First-principles data

| crystal | symmetry | system | method | remark | result | experiment |
|---|---|---|---|---|---|---|
| (001) tetragonal scheelite BVO surface | - | t_film = 8.7 Å | DFT-r2SCAN | - | ⟨dNN⟩ 1.830 Å; slab thickness between the outermost nuclei 7.507 Å; minimum interatomic distance 1.675 Å | - |
| (100) orthorhombic NiSi2Ti surface | #31 | t_film = 7.6 Å | PET-OMat-S (machine-learned potential) | - | specific surface energy 1.40 J m-2 | - |
| rock-salt BaO | Fm-3m | (110) surface, 5.9 Å film | HSE06@PBE | - | ionization energy 3.66 eV | BaO (Fm-3m): ionisation energy = 5 eV (photoemission threshold) |
| trigonal NNbTa | #157 | O dopant on a N site (site 1 of 2), sublattice concentration 1/9 | DFT-r2SCAN | - | electronic DOS in a window of about ±0.4 eV centered on the Fermi energy 0.431 states/eV per atom | - |
| C54 TiGe2 | Fddd | - | PBE+rVV10L | doubtful: it includes the strain energy of another functional's geometry | E_form -0.48 eV atom⁻¹ | - |
| hcp Ru | P63/mmc | (10-10) surface, 9.3 Å film | DFT-r2SCAN | - | electronic DOS in a window of about ±0.2 eV centered on the Fermi energy 1.243 states/eV per atom | - |
| tetragonal AuGaGeSe4 | #82 | neutral Se vacancy, simulation box of 35 atoms | DFT-PBE | - | average outward displacement of the defect's nearest neighbors 0.428 Å; largest displacement of a host atom 1.179 Å | - |
| (10-10) trigonal N3TiZr2 surface | #164 | t_film = 8.2 Å | SevenNet-l3i5 (machine-learned potential) | - | specific surface energy 2.17 J m-2 | - |